We ran MACE-MPA-0+D3(BJ) (machine-learned potential) on HfGe2TiO8 in I-4, no. 82 and found that its formation energy is -2.6 eV per atom. We ran DFT (LDA) on Mg4SeSTe2 in Pm, no. 6 and found that its formation energy is -1.1 eV per atom. We ran PET-MAD-S 1.6+D3(BJ) (machine-learned potential) on BiSbSeTe2 in R3m and found that its formation energy is -0.3 eV per atom. When a nanosheet of InSbSeTe2 in R3m, no. 160 (1 monolayer) is calculated with PBE+D3(BJ), the formation energy is -0.2 eV per atom. We ran DFT-PBE on a nanosheet of 3R-TaS2 (1 monolayer) (remark: doubtful: it includes the strain energy of another functional's geometry) and found that its formation energy is -1.1 eV per atom. We ran DFT-PBEsol on TiAl2 in Cmcm, no. 63 and found that its formation energy is -0.4 eV per atom. When a sheet of HfSnS2Se2 in P2/m (1 layer) is calculated with PBE+D3(BJ), the formation energy is -0.8 eV per atom. When Y2InN3 in Pmmm, no. 47 is calculated with MACE-MPA-0 (machine-learned potential), the formation energy is -1.1 eV per atom.